{"compound": "Sc-substituted polar orthorhombic Hf0.5Zr0.5O2 with Sc on 12.5% of cation sites and 3.12% of the O sites vacant to compensate it", "system": "unstressed, one Hf14Zr14Sc4O62 SQS, uniform polarization inversion, polar → tetragonal → reversed polar", "method": "DFT (r2SCAN)", "remark": "the same calculation in r2SCAN+rVV10 missed its lab check; real films switch at far lower fields", "ideal coercive field from the steepest point of the switching energy profile, forward [MV/cm]": 5.9, "intrinsic coercive field from max. dE/dP along the path, backward switching [MV/cm]": 5.4}